{"formula": "SiH(CH3)3 adsorbed on Ru(0001) precovered with 3.1 Me-amd per nm²", "case": "1.59 nm² cell, Me-amd: N,N'-dimethylacetamidinate", "xc": "rev-vdW-DF2", "remark": "this method missed its lab check on clean surfaces; it may split as it lands; the clean surface's cell may differ in width", "change in adsorption energy from the clean surface (positive if weaker) [eV]": 0.03}